According to DFT (LDA), WHf2S6 (P-31m) has an E$_f$ of -1.18 eV/atom.

At the SevenNet-l3i5 (machine-learned potential) level, Ag on the Ir site in arsenopyrite-type iridium dinitride (1 in 16) shows an energy of substitution of 1.35 eV.

At the B3LYP level, In2Al3As3Sb2 (Imm2) shows a computed largest spacing between adjacent energy levels near the Fermi level of 1.432 eV and a computed energy of the lowest unoccupied state relative to the highest occupied state of 1.432 eV.

According to v2-sregTM, the Ni$_4$InSb (0 1 0) surface (#63) (8.7 Å film) has a D(E) averaged from about 0.2 eV below to about 0.2 eV above E$_F$ of 0.865 states/eV per atom.